[r2SCAN+rVV10] Ac5SbSe4 (P63/mmc), element: F: mean binding energy of F in the voids = 5.95 eV per atom, swelling on filling with F = 3.6 %, F atoms taken up per formula unit = 2, mean binding energy of the F that fills it = 5.95 eV, size of the change of volume for each F atom added = 6.0 Å³